First-principles data

DFT (r2SCAN) predicts that Hg₃BeSe₄ (I4̄2m) has an EPC constant λ at a p-type doping level of 0.1 holes/atom (r2SCAN) of 0.50, an Allen–Dynes log-average phonon frequency (0.1 holes/atom, r2SCAN) of 7.4 meV, a r2SCAN superconducting transition temperature from anisotropic theory with 0.1 holes per atom of 0.9 K and a SC transition temperature (r2SCAN, hole-doped, 0.1 h⁺/atom) of 0.8 K.
DFT (r2SCAN) gives TbAg₃Te₃ (R3̄) an EPC constant λ at a p-type doping level of 0.1 holes/atom (r2SCAN) of 0.25, an Allen–Dynes log-average phonon frequency (0.1 holes/atom, r2SCAN) of 7.3 meV, a r2SCAN superconducting transition temperature from anisotropic theory with 0.1 holes per atom of 0.0 K and a SC transition temperature (r2SCAN, hole-doped, 0.1 h⁺/atom) of 0.0 K.
DFT (r2SCAN) gives TiSe₃ (P2₁/m) an EPC constant λ at a p-type doping level of 0.1 holes/atom (r2SCAN) of 0.91, an Allen–Dynes log-average phonon frequency (0.1 holes/atom, r2SCAN) of 12.7 meV, a r2SCAN superconducting transition temperature from anisotropic theory with 0.1 holes per atom of 9.2 K and a SC transition temperature (r2SCAN, hole-doped, 0.1 h⁺/atom) of 8.7 K.
DFT (r2SCAN) predicts that Ag₂GeTe₃ (Cmc2₁) has an EPC constant λ at a p-type doping level of 0.1 holes/atom (r2SCAN) of 0.38, an Allen–Dynes log-average phonon frequency (0.1 holes/atom, r2SCAN) of 4.9 meV, a r2SCAN superconducting transition temperature from anisotropic theory with 0.1 holes per atom of 0.1 K and a SC transition temperature (r2SCAN, hole-doped, 0.1 h⁺/atom) of 0.1 K.
DFT (r2SCAN) predicts that Be₂GeSiP₄ (I4̄) has an EPC constant λ at a p-type doping level of 0.1 holes/atom (r2SCAN) of 0.44, an Allen–Dynes log-average phonon frequency (0.1 holes/atom, r2SCAN) of 33.2 meV, a r2SCAN superconducting transition temperature from anisotropic theory with 0.1 holes per atom of 2.2 K and a SC transition temperature (r2SCAN, hole-doped, 0.1 h⁺/atom) of 2.2 K.
DFT (r2SCAN) predicts that chalcopyrite BeGeP₂ has an EPC constant λ at a p-type doping level of 0.1 holes/atom (r2SCAN) of 0.40, an Allen–Dynes log-average phonon frequency (0.1 holes/atom, r2SCAN) of 32.5 meV, a r2SCAN superconducting transition temperature from anisotropic theory with 0.1 holes per atom of 1.2 K and a SC transition temperature (r2SCAN, hole-doped, 0.1 h⁺/atom) of 1.2 K.
DFT (r2SCAN) gives antifluorite Mg₂Si an EPC constant λ at a p-type doping level of 0.1 holes/atom (r2SCAN) of 0.20, an Allen–Dynes log-average phonon frequency (0.1 holes/atom, r2SCAN) of 25.3 meV, a r2SCAN superconducting transition temperature from anisotropic theory with 0.1 holes per atom of 0.0 K and a SC transition temperature (r2SCAN, hole-doped, 0.1 h⁺/atom) of 0.0 K.